Computed values

[MGGAC] PdSbF₆(001) slab (Fm3̄m), film thickness 8.3 Å: WF = 6.53 eV
[DFT (PBEsol)] Li2PtAl (F-43m), (110) surface, 12.7 Å film: WF = 3.95 eV
[vdW-DF3-opt2] VCoNi₂Si₅(100) slab (Imm2), film thickness 3.8 Å: WF = 4.73 eV
[DFT (LDA)] Ta₃NbP₄(100) slab (Imm2), film thickness 8.2 Å: WF = 4.20 eV